{"formula": "monoclinic Ga2O3", "case": "Ti-Li pair (Ti_Ga–Li_Ga), charge +2, spin 3/2, on the Ga site with 4 O at a mean 1.84 Å and the Ga site with 6 O at a mean 2.00 Å, about Cs symmetry, nucleus: O with 1 Li at 1.93 Å and 2 Ga at 2.03 Å, with the most spin", "xc": "HSE", "remark": "the ground state is unsure", "integrated p spin density inside the atomic PAW sphere [electrons]": 0.731}